Simulation summary

Rh₂NiAl [P4/mmm] was studied in AM05, where its density of states N(E) averaged over approximately E_F ± 0.2 eV equals 0.970 states/eV per atom and its average v_F equals 2.708 10⁵ m/s.
Within HSE06, TiPd₇ [Fm-3m] (ε_biax = +1.5% in the (001) plane) is found to have a density of states N(E) averaged over approximately E_F ± 0.2 eV of 0.591 states/eV per atom, an E_strain of 3.843 meV/atom and an average in-plane stress (tensile positive) of 2.693 GPa.